- rhombohedral BiU2Se [R-3m, no. 166]: r²SCAN crystal density 10.68 g cm⁻³, E_hull (compound itself excluded from the hull) 28 meV atom⁻¹, cohesive energy (E_coh) 4.85 eV/atom, density of states at the Fermi level 0.34 per eV per atom
- triclinic Se5S [P1, no. 1], (1 0 -1) facet: r²SCAN+rVV10 E_surf 0.21 J m-2
- α-Ga4GeO8: r²SCAN crystal density 5.65 g cm⁻³, E_hull (compound itself excluded from the hull) 1 meV atom⁻¹, cohesive energy (E_coh) 4.94 eV/atom
- Mg2PtIn [P63/mmc], (10-12) surface: r²SCAN E_surf 0.96 J m-2